DFT results

crystal, method, remark, shortest interatomic distance to Ti at the top of the lowest hopping barrier [Å], height above the topmost atom of the clean surface at the saddle point of the lowest-barrier hop [Å], size of the adatom's Hirshfeld spin moment at the activated state of the easiest hop [μ_B]
single tantalum adatom on titanium (0001) subjected to 1.5% in-plane biaxial compression, DFT (PBEsol), the program warned about an electronic state; functionals disagree on its spin, 2.33, 1.71, 0.47